DFT results

Crystal  Space group  Theory  Result
Ac2MgHfS6  No. 14  r2SCAN meta-GGA  electric field gradient V_zz at Hf 7.88 ×10²¹ V/m²; Hf-site field-gradient asymmetry parameter 0.35; size of the Hf NMR quadrupolar coupling C_Q 642 MHz; maximum hafnium nuclear quadrupole resonance (NQR) frequency 136 MHz
SrCaZnSi3  Fmmm  r2SCAN meta-GGA  real part ε_1 of the complex permittivity for 633 nm light 5.6; imaginary relative permittivity (2nk) at 633 nm 5.7
Zn3(AsO4)2·4H2O  P-1  r2SCAN meta-GGA  V/N 9.7 Å³ per atom
CaPd4Au8  I4/mmm  r2SCAN meta-GGA  interband imaginary permittivity ε″ at 3 eV 11; interband imaginary permittivity ε″ at 5 eV 4.6
MnNiPt3  No. 63  r2SCAN meta-GGA  net magnetic moment μ 0.00 Bohr magnetons per atom
Mo3SeBr7  No. 156  r2SCAN+U+rVV10  opposite-spin valence band edge below the VBM 0.66 eV; conduction band edge splitting ΔE_c between spin channels 0.31 eV
CaMgRh  No. 74  r2SCAN meta-GGA  PDOS(E_F) of calcium 3d orbitals per eV per atom of Ca 0.34; PDOS(E_F) of rhodium 4d orbitals per eV per atom of Rh 0.41
HfPt5P  No. 123  r2SCAN meta-GGA  interband imaginary permittivity ε″ at 3 eV 21; interband imaginary permittivity ε″ at 5 eV 11
Pd8AuP2  No. 12  r2SCAN meta-GGA  400–700 nm absorption cross section per volume of a sphere in water in the small-particle limit 19 μm²/μm³; 700–1350 nm absorption cross section per volume of a sphere in water in the small-particle limit 5.4 μm²/μm³
Na3Cr3VSe8  No. 166  r2SCAN meta-GGA  density of states at the Fermi level 0.27 per eV per atom
CaRh2Ga2  P4/mbm  r2SCAN meta-GGA  400–700 nm absorption cross section per volume of a sphere in water in the small-particle limit 17 μm²/μm³; 700–1350 nm absorption cross section per volume of a sphere in water in the small-particle limit 5.7 μm²/μm³
C20H26O16Zn2  No. 2  r2SCAN+rVV10  C44 18.7 GPa; C55 4.8 GPa; C66 17.9 GPa; C14 4.0 GPa; C15 1.5 GPa; C16 1.7 GPa
HfPdAs2  No. 129  r2SCAN meta-GGA  Pd–As nearest-neighbor distance 2.60 angstrom; closest As–As contact distance 2.74 angstrom; Hf–As nearest-neighbor distance 2.85 angstrom
V2CrGa  No. 40  r2SCAN meta-GGA  PDOS(E_F) of vanadium 3d orbitals per eV per atom of V 0.81; PDOS(E_F) of chromium 3d orbitals per eV per atom of Cr 0.69; PDOS(E_F) of gallium 4s orbitals per eV per atom of Ga 0.025; PDOS(E_F) of gallium 4p orbitals per eV per atom of Ga 0.23
CaCoF4  No. 65  r2SCAN+U shifted to the HSE06 gap  static refractive index n(0) 1.47; clamped-ion dielectric permittivity ε(∞) 2.17; n(589 nm) 1.48; long-wavelength birefringence 0.028; birefringence at 589 nm 0.029; V_d 81
Mn4CoRu  No. 65  r2SCAN meta-GGA  R(450 nm) 60 %; R(550 nm) 58 %; R(633 nm) 60 %; R(650 nm) 60 %
CsLuMnSe3  No. 63  r2SCAN+rVV10  computed min. direct gap 2.20 eV
Hf4NiZn  No. 124  r2SCAN meta-GGA  D(E_F) with spin-orbit interaction 1.18 per eV per atom; binding energy per atom relative to free atoms (SOC included) 5.25 eV/atom
CaCoNiP2  No. 119  r2SCAN meta-GGA  net magnetic moment μ 0.00 Bohr magnetons per atom
CsCdGaF6  No. 74  r2SCAN meta-GGA  Ga–F nearest-neighbor distance 1.88 angstrom; Cd–F nearest-neighbor distance 2.18 angstrom; Cs–F nearest-neighbor distance 3.07 angstrom
Zr4Mo3  No. 191  r2SCAN meta-GGA  interband imaginary permittivity ε″ at 0.5 eV 80; interband imaginary permittivity ε″ at 0.75 eV 52; interband imaginary permittivity ε″ at 1 eV 45; interband imaginary permittivity ε″ at 1.25 eV 52; interband imaginary permittivity ε″ at 1.5 eV 49; interband imaginary permittivity ε″ at 2 eV 35
Y2CuAl3  P63/mmc  r2SCAN meta-GGA  unscreened Drude plasma frequency ħω_p 3.88 eV; unscreened plasma energy (minimum over polarisation directions) 3.80 eV; energy of the lowest-lying plasmon 14.48 eV; localized surface plasmon resonance quality factor −ε_1/ε_2 at 633 nm 0.01; solar-weighted absorptance of an optically thick sample 42 %; fraction of daylight transmitted by a 10-nm-thick film 23 %
Fe3GaSn2  P6/mmm  r2SCAN meta-GGA  unscreened Drude plasma frequency ħω_p 2.54 eV; unscreened plasma energy (minimum over polarisation directions) 1.89 eV; energy of the lowest-lying plasmon 16.02 eV; solar-weighted absorptance of an optically thick sample 48 %; fraction of daylight transmitted by a 10-nm-thick film 20 %; spectral width of the indefinite-permittivity range 0.00 eV
Sc2TaIr5B2  No. 127  r2SCAN meta-GGA  D(E_F) with spin-orbit interaction 0.30 per eV per atom; binding energy per atom relative to free atoms (SOC included) 6.85 eV/atom